DFT results

formula, space group, method, result
Rb₂CrO₃, No. 15, r²SCAN+U, V/N 17 Å^3/atom
Cs₂Ru₂O₉, No. 166, DFT-r2SCAN, theoretical lowest direct bandgap 0.91 eV
LiLuO2, I41/amd, DFT-r2SCAN, V/N 12 Å^3/atom
Cr₄SiB₄, No. 71, DFT-PBE, mass density 5.94 g/cc; E_hull (compound itself excluded from the hull) 24 meV atom⁻¹; cohesive energy per atom 5.58 eV atom⁻¹; density of states at the Fermi level 0.46 per eV per atom
NaTaS2, P63/mmc, DFT-HSE06, theoretical electronic band gap 1.1 eV
NbNiGe, Pnma, DFT-r2SCAN, mass density 8.78 g/cc; E_hull (compound itself excluded from the hull) -104 meV atom⁻¹; cohesive energy per atom 5.52 eV atom⁻¹; density of states at the Fermi level 0.55 per eV per atom
Ra₂CrWO₆, No. 139, r²SCAN+U+rVV10, mass density 9.73 g/cc
BeSiN₂ (beryllium silicon nitride), No. 156, DFT-HSE06, theoretical electronic band gap 4.2 eV